Crystal & Case & Theory & Remark & Result \\
\hline
an extra Nb atom in amorphous W2C & relaxed from the largest voids, mean over sites & RPBE on r2SCAN geometries & the same calculation in r2SCAN missed its lab check; a learned potential made the glass; some hops end in hardly any well; an estimate, as the glass settled further at some sites; single hops understate the barrier to diffusion & transition-state solution energy for the easiest hop, relative to bulk niobium 2.88 eV \\
interstitial W in amorphous Ta2N & relaxed from the largest voids, mean over sites & PBEsol on r2SCAN geometries & the same calculation in r2SCAN missed its lab check; a learned potential made the glass; the glass settled further at some sites; a lower path may be missing; an estimate, as the glass settled further at some sites; single hops understate the barrier to diffusion & transition-state solution energy for the easiest hop, relative to bulk tungsten 2.55 eV \\
interstitial Y in amorphous W2N & relaxed from the largest voids, mean over sites & PBEsol on r2SCAN geometries & the same calculation in r2SCAN missed its lab check; a learned potential made the glass; a lower path may be missing; an estimate, as the glass settled further at some sites; single hops understate the barrier to diffusion & transition-state solution energy for the easiest hop, relative to bulk yttrium 0.77 eV \\
interstitial Sb in amorphous Ta4N5 & relaxed from the largest voids, mean over sites & RPBE on r2SCAN geometries & the same calculation in r2SCAN missed its lab check; a learned potential made the glass; an estimate, as the glass settled further at some sites; single hops understate the barrier to diffusion & transition-state solution energy for the easiest hop, relative to bulk antimony 4.16 eV \\
interstitial V in amorphous TiN & relaxed from the largest voids, mean over sites & PBEsol on r2SCAN geometries & the same calculation in r2SCAN missed its lab check; a learned potential made the glass; the electronic state varies in some hops; an estimate, as the glass settled further at some sites; single hops understate the barrier to diffusion & transition-state solution energy for the easiest hop, relative to bulk vanadium 1.31 eV \\
interstitial Bi in amorphous Ta4N5 & relaxed from the largest voids, mean over sites & DFT-r2SCAN & this method missed its lab check; a learned potential made the glass; an estimate, as the glass settled further at some sites; single hops understate the barrier to diffusion & transition-state solution energy for the easiest hop, relative to bulk bismuth 5.56 eV \\
interstitial Zr in amorphous Ta50N32O18 & relaxed from the largest voids, mean over sites & DFT-r2SCAN & this method missed its lab check; a learned potential made the glass; an estimate, as the glass settled further at some sites; single hops understate the barrier to diffusion & transition-state solution energy for the easiest hop, relative to bulk zirconium -0.18 eV \\